Formula, Symmetry, Functional, Lowest optical vibration at Γ [cm⁻¹], "Highest vibration at Γ, without the longitudinal shift [cm⁻¹]", Frequency of La in step with its own copies [cm⁻¹]
lanthanum nickel antimonide LaNi₅Sb₃, Cmcm, PBEsol, 30, 283, 82